Simulation summary

formula; space group; system; method; remark; result
MnHgSSe(11-20); P3m1; 8.3 Å thick film; DFT-PBEsol; -; "nearest-neighbor distance averaged over all atoms 2.399 angstrom; slab thickness between the outermost nuclei 6.581 angstrom; smallest interatomic separation 2.295 angstrom"
HfZr3O8; Amm2; neutral Hf-on-Zr antisite (site 2 of 2), 24-atom cell, from the pure elements; DFT (LDA); doubtful: it includes the strain energy of another functional's geometry; energy of formation -0.26 eV